Compound, Symmetry, Case, Functional, Remark, Result
zinc blende ZnPo(110), -, 20.0 Å thick film, hybrid DFT (HSE06), -, calculated smallest direct gap 0.978 eV
TaPd5Al4, P4/mmm, -, DFT-PBEsol, -, atomic volume 14.4 A^3/atom
Sc4AsTe4, C2/m, "neutral Te vacancy (4-fold site), cell size N_atoms = 27", MGGAC, -, DOS within ~0.4 eV of EF 0.452 states/eV per atom
RbTlO, C2/m, -, DFT (r2SCAN), -, calculated electronic band gap 1.58 eV
SrAuCuGe2, I-4m2, "Al on the Ge site, 1 out of 10", r2SCAN+SOC, -, DOS within ~0.4 eV of EF 0.328 states/eV per atom
Ge5SSe3Te(11-20), R3m, 4.0 Å thick film, DFT (LDA), -, valence band maximum below the vacuum level 5.11 eV
Na4CdAs2, R-3m, "neutral Na vacancy (9-fold site), cell size N_atoms = 28", DFT (r2SCAN), doubtful, total spin moment per cell 0.316 μ_B; largest local spin magnetic moment μ_spin 0.038 μ_B
Ag2PbMnCl6, R-3, -, DFT-PBEsol, without LO-TO splitting, highest optical phonon frequency at Γ 241 cm⁻¹